{"formula": "an extra V atom in amorphous Ta36Si14N50", "case": "relaxed from the largest voids, mean over sites", "xc": "PBEsol on r2SCAN geometries", "remark": "the same calculation in r2SCAN missed its lab check; a learned potential made the glass; the glass settled further at some sites; other atoms move most in some hops; single hops understate the barrier to diffusion", "smallest single-jump activation barrier [eV]": 1.23, "formation energy of the saddle-point configuration of the lowest-barrier hop, with μ_V = E(bulk V) [eV]": 0.53}
{"formula": "4H-silicon carbide", "sg": "P63mc, no. 186", "case": "Nb_C center, 4H, C(k) site, q = +1, off-center Nb, no phonon-carrier scattering, orientational average", "xc": "r2SCAN + T-matrix and Boltzmann transport", "remark": "this method missed its lab check on dopants that give free carriers; the defect's scattering is probably a little low", "kL (300 K, defect conc. 1e17 cm⁻³) [W/(m K)]": 425, "κph (T = 300 K, n_def = 1 × 10¹⁸ cm⁻³) [W/(m K)]": 397, "kL (300 K, defect conc. 1e19 cm⁻³) [W/(m K)]": 284, "κ_latt(300 K) at a defect concentration of 1×10²⁰ cm⁻³ [W/(m K)]": 132}
{"formula": "amorphous Ga2O3", "case": "O atom (neighbours Ga at 1.84 Å (which has 4 O), Ga at 1.90 Å (5 O), Ga at 1.94 Å (3 O); 2.7 Å from the defect) at an O vacancy (charge +1; the missing O was bonded to 3 Ga; nearest metals Ga at 1.9 Å, Ga at 2.2 Å, Ga at 2.6 Å, Ga at 2.7 Å and Ga at 2.9 Å)", "xc": "HSE06 on r2SCAN geometries", "remark": "not checked against measurements; a learned potential made the glass; this form is never the stable one in HSE06", "¹⁷O Fermi contact term [MHz]": -133, "¹⁷O hyperfine principal value (smallest in magnitude) [MHz]": -123, "oxygen-17 principal hyperfine parameter A of intermediate magnitude [MHz]": -123, "largest-magnitude principal value of the ¹⁷O hyperfine tensor [MHz]": -153}
{"formula": "reaction Ru(CH3)Cp(CO)2* + O* → Ru(CH3)Cp(CO)* + CO2* on Ru(0001)", "xc": "RPBE//rev-vdW-DF2", "remark": "this method puts whole depositions too far uphill", "energy change of the surface reaction, each species adsorbed on its own [eV]": 0.70}
{"formula": "BI3 adsorbate on Mo(111)", "xc": "detailed balance with unit sticking on r2SCAN+rVV10//rev-vdW-DF2", "remark": "the same calculation in rev-vdW-DF2 missed its lab check on binding energies", "log10 of the thermal desorption rate constant k_des in s⁻¹ at 200 °C": -14.7, "log10 of the thermal desorption rate constant k_des in s⁻¹ at 300 °C": -9.5, "log10 of the thermal desorption rate constant k_des in s⁻¹ at 400 °C": -5.9}
{"formula": "amorphous In-Ga oxide (In:Ga = 1:2)", "case": "H atom (of a hydroxyl; nearest O at 0.979 and 1.76 Å; its O has In at 2.10 Å (which has 5 O), In at 2.15 Å (6 O)) at interstitial H (charge -1; as a hydroxyl; nearest metals Ga at 2.5 Å, In at 2.6 Å, Ga at 2.7 Å, In at 2.7 Å and In at 3.5 Å)", "xc": "HSE06 on r2SCAN geometries", "remark": "such values missed their lab check, which had only other elements; a learned potential made the glass; metals trap two of the electrons, and in HSE06 such forms are almost never as stable as charge +1; includes a lasting rearrangement of the glass", "quadrupolar coupling C_Q(²H) [MHz]": 0.243, "quadrupole asymmetry parameter η": 0.10}
{"formula": "clean Rh(111)", "case": "ordered monolayer of the thiol C8H18S (R-SH → RS* + ½ H2, R = octyl), coverage 5.36 molecules nm⁻², 1 per surface cell", "xc": "optB88-vdW on rev-vdW-DF2 geometries", "remark": "this kind of calculation missed its lab check; such changes were mostly too negative; noisy by about 0.05 eV", "ΔΦ [eV]": -1.94}
{"formula": "Ti(OiPr)4 adsorbed on fluorinated monoclinic HfO2(-111), with 18.3 F per nm²", "case": "coverage 0.57 per nm², intact", "xc": "r2SCAN+rVV10", "remark": "the surface is metastable, as it has a lower form; a bond of the surface opens", "net Bader charge of the adsorbate [e]": 0.31, "vacuum level shift upon adsorption [eV]": -2.01}